crystal; system; method; remark; result
CoCp(CO)2 adsorbed on fluorinated rutile SnO2(110), with 4.7 terminal F and 4.7 bridging F per nm²; undissociated, 0.78 molecules/nm²; r2SCAN+rVV10; "not checked against measurements; the gap nearly closes, so it's sensitive to the cell and method; depends on the slab's thickness"; adsorption energy (negative if bound) -1.55 eV
N₂H₄ adsorbed on the Mo(321) surface precovered with 12.6 × 10^14 NH/cm²; surface cell area 1.11 nm²; r2SCAN+rVV10//rev-vdW-DF2; the same calculation in rev-vdW-DF2 missed its lab check on clean surfaces; "adsorption energy (negative if bound) -1.24 eV; change in adsorption energy from the clean surface (positive if weaker) 0.81 eV"
CH₃C(O)CHCCH₂ adsorbed on the Al/Ru-terminated RuAl(110) surface; -; RPBE//rev-vdW-DF2; the same calculation in rev-vdW-DF2 missed its lab check; "adsorption energy (negative if bound) -1.74 eV; formation energy (against CH4(g), H2O(g) and H2(g)) 6.02 eV"
CH₃(ads) on (Al,Rh)-terminated RhAl(110) with C preadsorbed at 8.9 nm⁻²; surface cell area 1.01 nm²; r2SCAN+rVV10//rev-vdW-DF2; "the same calculation in rev-vdW-DF2 missed its lab check on clean surfaces; the surface itself rearranges; the layer rearranges into a lower form than its reference; the layer has a lower arrangement that the search missed; may include a further rebuilding of the surface; the layer is metastable"; adsorption energy (negative if bound) -2.72 eV
NH₃ on F-precovered Ir(211) (14.6 F/nm²); surface cell area 1.09 nm²; RPBE//rev-vdW-DF2; "the same calculation in rev-vdW-DF2 missed its lab check on clean surfaces; the layer has a lower arrangement that the search missed"; adsorption energy (negative if bound) -2.17 eV
atomic I adsorbed on Al-terminated θ-CuAl2(001) precovered with 6.8 CH3 per nm²; 1.46 nm² cell; r2SCAN+rVV10//rev-vdW-DF2; "the same calculation in rev-vdW-DF2 missed its lab check on clean surfaces; the surface itself rearranges; the layer rearranges into a higher form than its reference, and a lower one may exist"; "adsorption energy (negative if bound) -2.72 eV; change in adsorption energy from the clean surface (positive if weaker) 0.26 eV"
RhF₆ on the Si-terminated RhSi(011) surface (MnP type, axes b < a < c) with a precoverage of 7.6 Cl per nm²; surface cell area 1.58 nm²; rev-vdW-DF2; "this method missed its lab check on clean surfaces; the layer rearranges into a higher form than its reference, and a lower one may exist; an adsorbed state may be short-lived; it may split as it lands"; "adsorption energy (negative if bound) -4.48 eV; change in adsorption energy from the clean surface (positive if weaker) 1.80 eV"
SiH3Cl adsorbed on Ru/Si-terminated CsCl-type RuSi(110) precovered with 3.1 PF3 per nm²; surface cell area 0.97 nm²; rev-vdW-DF2; "this method missed its lab check on clean surfaces; it may split as it lands"; adsorption energy (negative if bound) -1.33 eV
ethanethiol adsorbed on clean Ru(101̄0); undissociated, 1.09 molecules/nm²; vdW-DF2; "the same calculation in r2SCAN+rVV10 missed its lab check; at best metastable, as a reacted form is lower in r2SCAN+rVV10"; adsorption energy (negative if bound) -1.21 eV
InMe3 adsorbed on β-Si3N4(0001) with 6.0 Cl and 6.0 NH per nm²; undissociated, 0.67 molecules/nm²; ωB97M-V//r2SCAN+rVV10; "not checked against measurements; at best metastable, as a reacted form is lower in r2SCAN+rVV10"; adsorption energy (negative if bound) -0.49 eV
SiCl₄(ads) on Si-terminated t-MoSi₂(112) (Br precoverage = 6.5 nm⁻²); surface cell area 1.24 nm²; rev-vdW-DF2; "this method missed its lab check on clean surfaces; the surface itself rearranges; the layer has a lower arrangement that the search missed"; "adsorption energy (negative if bound) -0.37 eV; change in adsorption energy from the clean surface (positive if weaker) 0.04 eV"
EtSH adsorbed on bare Ge(111), with adatoms and rest atoms (2×2); undissociated, 0.60 molecules/nm²; rev-vdW-DF2//r2SCAN+rVV10; "the same calculation in r2SCAN+rVV10 missed its lab check; a bond of the surface opens"; adsorption energy (negative if bound) -0.49 eV